First-principles data

With r2SCAN, we obtain for VCo2Si3 (R3m) (+0.5% uniaxial strain along [0001]) an average DOS within approximately ±0.2 eV of the Fermi level of 0.398 states/eV per atom. With MS0, we obtain for TiCo<sub>2</sub>Al<sub>2</sub> (R3m) (-2% [0001] uniaxial strain) an average DOS within approximately ±0.2 eV of the Fermi level of 0.771 states/eV per atom, a spin polarization near the Fermi level of -12.45 % and a maximum site-projected spin moment of 1.430 μ_B. Calculations on Sc<sub>3</sub>AsSeS (Imm2) (biaxially strained by -1% in the (001) plane) with PBEsol yield an average DOS within approximately ±0.2 eV of the Fermi level of 0.435 states/eV per atom, a ΔE vs. the undeformed cell of 2.190 meV/atom and a mean in-plane stress (negative in compression) of -1.952 GPa. With MS1, we obtain for ordered YTa<sub>0.5</sub>Nb<sub>0.5</sub>Si (P-4m2) an average DOS within approximately ±0.2 eV of the Fermi level of 0.991 states/eV per atom. Calculations on Hf<sub>3</sub>Pt<sub>2</sub>PdAl<sub>3</sub> (P-62m) with LDA yield an average DOS within approximately ±0.2 eV of the Fermi level of 0.297 states/eV per atom. With PBEsol, we obtain for Ti<sub>3</sub>PtSi<sub>4</sub> (Pm) (-1.5% [001] uniaxial strain) an average DOS within approximately ±0.2 eV of the Fermi level of 0.651 states/eV per atom, a ΔE vs. the undeformed cell of 1.088 meV/atom and a σ (uniaxial, tension positive) of -1.422 GPa. Calculations on Mn2SnGe (I4mm) (+2% biaxial strain in the (001) plane) with HISS (remark: doubtful: the cells may be in different spin or electronic states, so their differences needn't come from the stated change) yield an average DOS within approximately ±0.2 eV of the Fermi level of 0.147 states/eV per atom, a ΔE vs. the undeformed cell of -23.86 meV/atom and a mean in-plane stress (negative in compression) of 2.311 GPa. Calculations on RbLiCoSe<sub>2</sub> (I-4m2) (keeping the RbLiCdSe<sub>2</sub> lattice) with PBEsol yield an average DOS within approximately ±0.2 eV of the Fermi level of 0.538 states/eV per atom, a spin polarization near the Fermi level of -68.61 %, a shear modulus (VRH average) of 9.53 GPa, an isotropic Young's modulus in the Voigt–Reuss–Hill (VRH) scheme of 23.15 GPa, a single-crystal elastic constant C11 of 44.26 GPa and a single-crystal elastic constant C12 of -0.23 GPa. With r2SCAN, we obtain for Hf2V2C3 (C2/m) an average DOS within approximately ±0.2 eV of the Fermi level of 0.387 states/eV per atom. With AM05, we obtain for Sc<sub>3</sub>CoGa<sub>3</sub>Ge<sub>2</sub> (P-62m) (+0.75% [1-100] uniaxial strain) an average DOS within approximately ±0.2 eV of the Fermi level of 0.321 states/eV per atom. With LDA, we obtain for In<sub>2</sub>Ga<sub>3</sub>As<sub>2</sub>Bi<sub>3</sub> (Imm2) (biaxially strained by +0.75% in the (001) plane) an average DOS within approximately ±0.2 eV of the Fermi level of 0.105 states/eV per atom. Calculations on Cu<sub>2</sub>GeS<sub>3</sub> (Imm2) with PBEsol yield an average DOS within approximately ±0.2 eV of the Fermi level of 0.101 states/eV per atom. With BLYP, we obtain for CdSc<sub>2</sub>CSn (P4/mmm) an average DOS within approximately ±0.2 eV of the Fermi level of 0.301 states/eV per atom, a shear modulus (VRH average) of 51.08 GPa, an isotropic Young's modulus in the Voigt–Reuss–Hill (VRH) scheme of 127.0 GPa, a single-crystal elastic constant C11 of 169.6 GPa, a single-crystal elastic constant C12 of 42.35 GPa and a single-crystal elastic constant C13 of 47.02 GPa. Calculations on ScAuGa (P-62m) with r2SCAN yield an average DOS within approximately ±0.2 eV of the Fermi level of 0.241 states/eV per atom. Calculations on RhCo<sub>2</sub>Pt<sub>2</sub> (C2/m) with PBEsol yield an average DOS within approximately ±0.2 eV of the Fermi level of 1.278 states/eV per atom, a spin polarization near the Fermi level of -23.17 % and a maximum site-projected spin moment of 1.835 μ_B. With LDA, we obtain for LaIrPb<sub>2</sub> (Cmcm) an average DOS within approximately ±0.2 eV of the Fermi level of 0.567 states/eV per atom. With LDA, we obtain for HgScAu (P-62m) an average DOS within approximately ±0.2 eV of the Fermi level of 0.718 states/eV per atom. With LDA, we obtain for MgScIr<sub>4</sub> (F-43m) (+1% [111] uniaxial strain) an average DOS within approximately ±0.2 eV of the Fermi level of 0.899 states/eV per atom. With PBEsol, we obtain for Cs<sub>2</sub>TaBr<sub>4</sub>I<sub>2</sub> (I4/mmm) (remark: doubtful: a missing or small moment may come from starting with too little spin, or none) an average DOS within approximately ±0.2 eV of the Fermi level of 0.974 states/eV per atom. Calculations on Ge4SiC5 (R3m) with rev-vdW-DF2 yield an average DOS within approximately ±0.2 eV of the Fermi level of 0.159 states/eV per atom. With AM05, we obtain for ZrMnGe (P-62m) (spins 120° order) an average DOS within approximately ±0.2 eV of the Fermi level of 1.073 states/eV per atom, a maximum site-projected spin moment of 2.228 μ_B and an E − E(FM start) of 50.76 meV per Mn atom. Calculations on LaIrIn2 (Cmcm) with r2SCAN yield an average DOS within approximately ±0.2 eV of the Fermi level of 0.588 states/eV per atom. Calculations on ordered In<sub>2</sub>S<sub>0.5</sub>Te<sub>2.5</sub> (C2/m) with PBEsol yield an average DOS within approximately ±0.2 eV of the Fermi level of 0.422 states/eV per atom. With LDA, we obtain for MgSc3Cu2 (P4/mmm) an average DOS within approximately ±0.2 eV of the Fermi level of 0.791 states/eV per atom.